Calculated properties

Compound	Symmetry	Case	Theory	Result
Al3Ga3P2Sb4	P3m1, No. 156	-	DFT (PBEsol)	lowest q = 0 optical phonon frequency ν_opt (minus sign if imaginary) 30.08 cm-1
marcasite-type iron diselenide	Pnnm, No. 58	(010) plane strained biaxially by +2%	DFT (PBEsol)	strain-induced change in total energy 12.41 meV/atom; mean in-plane normal stress in the tension-positive convention 6.101 GPa
Hf2TiNbN	P4/mmm	-	MS-PBEl	calculated band gap 0.0 eV
Cd4SSe2Te	R3m, No. 160	-	BEEF-vdW	mean atomic volume 31 Å3/atom